| Formula | Space group | Case | Method | Remark | Result |
|---|---|---|---|---|---|
| maricite-type NiNaPO$_{4}$ | - | - | r2SCAN+U | - | atomic volume 10.5 Å3/atom |
| Cu$_{3}$Ge$_{5}$P$_{6}$ | I$\bar{4}$3m, #217 | - | r²SCAN | - | formation energy per atom -0.03 eV/atom |
| K4ZnO3 | Cc | (001) surface | r²SCAN | perhaps lowered by a distortion | surface energy per unit area 0.29 J/m² |
| Ge2Te3 | P1 | - | r2SCAN+rVV10 | - | calculated electronic band gap 1.19 eV |
| AlIrO3 | P63/mmc | temperature: 300 | r²SCAN | - | κ$_{L}$ along c at 300 K (r2SCAN-BTE) 38.98 W/(m K) |
| ZnCdCu$_{4}$O$_{8}$ | I$\bar{4}$, #82 | - | HSEsol | - | calculated electronic band gap 1.86 eV |
| SnAlCuNiHf$_{2}$ | Pmm2, #25 | temperature: 300 | Boltzmann equation in PET-MAD, on a structure that the potential relaxed and DFT didn't | - | proportion of lattice thermal conductivity due to interband phonon tunnelling at 300 K (Boltzmann transport, machine-learned interatomic potential) 0.59 %; four-phonon scattering rate normalized to the total rate for heat-carrying phonons at 300 K (BTE with MLP force constants) 4.8 %; Λ$_{50}$ at 300 K (phonon BTE, MLIP) 96.8 nm; 300 K lattice thermal conductivity (LTC) along a from the Peierls–Boltzmann equation using a machine-learned potential 9.94 W/(m K); lattice contribution to the thermal conductivity along b at 300 K (Boltzmann transport, ML interatomic potential) 9.75 W/(m K); lattice thermal conductivity along the c axis at 300 K (BTE, MLIP) 8.58 W/(m K) |
| Ti$_{3}$InN$_{2}$ | P6$_{3}$/mmc, #194 | - | r²SCAN | - | relative spread of the superconducting gap over the Fermi surface (r2SCAN, with any SOC correction) 46 %; clean-limit λ$_{L}$ (r2SCAN, SOC-corrected where applicable) 90 nm; intrinsic coherence length ξ$_{0}$ (r²SCAN, SOC-corrected where applicable) 29 nm; λ⟨ω²⟩ (r2SCAN, with any SOC correction) 1093 meV²; logarithmic average phonon frequency ω$_{log}$ in r2SCAN, including any spin-orbit correction 32.6 meV |
| MoTeSe | P63mc | - | HSE06, on the structure from r2SCAN+rVV10, of the electrons alone, at long wavelengths | - | optical birefringence from the HSE06 hybrid functional 1.431; refractive index n (HSE06) 3.745 |
| ZnCd$_{2}$HgSb$_{4}$ | P2$_{1}$, #4 | temperature: 300 | r²SCAN | - | κ$_{L}$ along c at 300 K (r2SCAN-BTE) 0.48 W/(m K) |
| Cu$_{2}$LiSb | I4/mmm, #139 | - | r²SCAN | - | atomic volume 15.0 Å3/atom |
| BiGa$_{3}$InNa$_{3}$KSb$_{15}$ | Pm, #6 | - | r2SCAN+rVV10 | - | net magnetization 0.00 μB per atom |
| V$_{3}$CrSr$_{4}$O$_{12}$ | Cmmm, #65 | - | r2SCAN+U, with PBEsol+U's ε∞ | - | highest zone-centre phonon wavenumber with the longitudinal-optical (LO) correction 775 1/cm; greatest of the three principal refractive indices 3.58 |
| SrC3Br | P-3m1 | - | r²SCAN | - | formation energy per atom -0.76 eV/atom |
| BeCaB$_{2}$O$_{5}$ | C2, #5 | - | r2SCAN, of the electrons alone, at long wavelengths | - | birefringence Δn 0.105; refractive index 1.684 |
| Ni$_{6}$GeO$_{8}$ | Cmmm, #65 | - | r2SCAN+U+rVV10 | - | theoretical density 6.45 g cm⁻³ |
| Cu2GeO3 | C2/m | temperature: 300 | HSE | - | lattice contribution to the thermal conductivity at 300 K, maximum over all directions (Boltzmann transport, HSE06) 16.43 W/(m K); average isotopically pure lattice thermal conductivity at 300 K (BTE, HSE06) 11.20 W/(m K); four-phonon scattering fraction for heat-carrying phonons at 300 K (BTE, HSE06) 13.1 %; phonon mean free path at 50% cumulative lattice thermal conductivity at 300 K (BTE, HSE06) 48.8 nm; phonon thermal conductivity along a at 300 K from the BTE with HSE06 force constants 10.89 W/(m K); lattice thermal conductivity κ$_{b}$ at 300 K from HSE06 BTE calculations 16.16 W/(m K) |
| Ga$_{7}$InN$_{8}$ | Cm, #8 | - | HSE | - | lattice contribution to the thermal conductivity at 300 K, maximum over all directions (Boltzmann transport, HSE06) 103.72 W/(m K); increase in lattice thermal conductivity on isotopic purification at 300 K (HSE06) 13.2 % |
| BaGe3 | P63/mmc | - | r²SCAN | - | net magnetization 0.00 μB per atom |
| Na6Ni3Si46 | Pm-3 | - | HSE | - | theoretical density 2.50 g cm⁻³; formation energy with respect to competing phases 59 meV/atom |
| Zr3TaN4 | R-3m | - | r²SCAN | - | formation energy per atom -1.71 eV/atom |
| Sc$_{5}$MgO$_{8}$ | F$\bar{4}$3m, #216 | - | r²SCAN | - | r2SCAN electron-phonon resistivity at 300 K in the lowest-resistivity direction 51.57 uOhm cm; maximum-to-minimum directional resistivity ratio from the r²SCAN functional 1.00; phonon-limited resistivity at 77 K from the Ziman formula (r2SCAN) 2.47 uOhm cm; phonon-limited (1/ρ)(dρ/dT) at T = 300 K from r2SCAN 0.473 % per K; τ$_{Drude}$ (300 K, r2SCAN) 15.7 fs; ħω_p (r²SCAN) 2.46 eV |
| Sn2Ge3PI | Fdd2 | - | r²SCAN | - | formation energy per atom 0.04 eV/atom |
| Na$_{3}$As | Fm$\bar{3}$m, #225 | temperature: 600, bands: hse06, doping: 21 | Boltzmann transport at a constant relaxation time (r2SCAN's bands fitted to HSE06's, without spin-orbit coupling) | - | n-type PF_max (600 K, τ = 10 fs) 3.1 μW/(cm K²); best-axis power factor S²σ at optimal electron doping at 600 K for a relaxation time of 10 fs 3.1 μW/(cm K²); best-to-worst-axis S²σ ratio at 600 K, at the electron concentration that maximises the best-axis S²σ 1.0; S (p-type, 10²¹ cm⁻³, 600 K, constant τ) 174 uV/K; conductivity effective mass m*$_{c}$ at 600 K for a hole concentration of 10²¹ cm⁻³ 1.09 m_0; Fermi surface complexity factor at a hole concentration of 10²¹ cm⁻³ and 600 K 6.5 |